r2SCAN+U predicts that CoZn₂F₆ (C2/c) has a net moment of 0.00 μB per atom.
r²SCAN predicts that In₃Au₂Sr₂ (C2/m) has an elastic constant (C11) of 73.1 GPa, an elastic constant (C12) of 43.4 GPa, an elastic constant (C13) of 32.9 GPa, an elastic constant (C22) of 85.7 GPa, an elastic constant (C23) of 43.1 GPa and an elastic constant (C33) of 68.0 GPa.
r2SCAN+rVV10 gives Ba₄TeSeAt₂ (P2/m) a nearest neighbours (Ba–Se) of 3.25 Å, a nearest neighbours (Ba–Te) of 3.38 Å and a nearest neighbours (Ba–At) of 3.59 Å.
r²SCAN gives SnCuNb (Pnma) a states at Fermi level with spin-orbit coupling of 0.10 per eV per atom.
r²SCAN predicts that Ag₂BF₆ (Pmc2₁) has a nearest neighbours (B–F) of 1.38 Å and a nearest neighbours (Ag–F) of 2.13 Å.
r²SCAN predicts that magnesium hydrogen selenite (Mg(HSeO₃)₂) (P2₁/c) has a hole mass (along b) of 4.6 m_e, a hole mass (at 12° from the normal to the bc plane) of 9.1 m_e and a hole mass (at 12° from c) of 26 m_e.
r2SCAN+rVV10 predicts that C₂H₇NO₃S (P2₁/c) has a distance to the next valence band of 0.00 eV.
r²SCAN gives Sn₁₀PtPd₄ (R3̄m) a mean Bader charge (Pd) of -0.81 e, a mean Bader charge (Pt) of -1.27 e and a mean Bader charge (Sn) of 0.45 e.
r2SCAN+SOC predicts that CuMn₃Ti₄ (P4/mmm) has an orbital moments (spins along c, Cu) of -0.001 μB and an orbital moments (spins along a, Cu) of 0.002 μB.
HSE predicts that SnCrO₄ (C2/m) has a computed least direct gap of 1.91 eV and a computed band gap with spin-orbit coupling of 1.91 eV.
r2SCAN+rVV10 gives K2NpSnSe4 (P2/m) a band centre from the valence band top (filled shells, Sn 5s) of -5.36 eV, an electrons per atom (filled shells, Sn 5p) of 1.7, an electrons per atom (filled shells, Se 4p) of 4.7 and a band centre from the valence band top (filled shells, Se 4p) of -2.46 eV.
r2SCAN+U gives Cs2KMn3F12 (C2/c) an effective density of valence states at 300 K of 1.8e+20 per cm³, a distance to the next valence band of its spin of 0.00 eV and a distance to the valence top of the other spin of 2.37 eV.